DFT results

CsNaPo (P4/nmm, #129) / hybrid DFT (HSE06) / unit-cell edge length a: 5.445 Å / lattice constant c: 8.788 Å / crystal density: 4.650 g/cc / avg. NN distance r_NN: 3.506 Å / mean separation ⟨d⟩ between polonium and its 4 closest neighbors: 3.253 Å